Calculated properties

Formula & Symmetry & System & Functional & Remark & Initial-state O 1s binding-energy shift from the perfect crystal (one atom 1.0 Å from the defect's centre) [eV] & Initial-state O 1s binding-energy shift from the perfect crystal (one atom 1.6 Å from the defect's centre) [eV] & Initial-state O 1s binding-energy shift from the perfect crystal (one atom 2.7 Å from the defect's centre, the lower in value of 2 sorts there) [eV] & Initial-state O 1s binding-energy shift from the perfect crystal (one atom 2.7 Å from the defect's centre, the higher in value of 2 sorts there) [eV] & Initial-state O 1s binding-energy shift from the perfect crystal (one atom 2.9 Å from the defect's centre, the lower in value of 2 sorts there) [eV] & Initial-state O 1s binding-energy shift from the perfect crystal (one atom 2.9 Å from the defect's centre, the higher in value of 2 sorts there) [eV] \\
\hline
monoclinic hafnium oxide & #14 & Si_Hf–Zr_Hf center, in the q = 0 charge state & r2SCAN & such values missed their lab check & 0.21 & -0.49 & -0.09 & 0.58 & 0.17 & 0.58 \\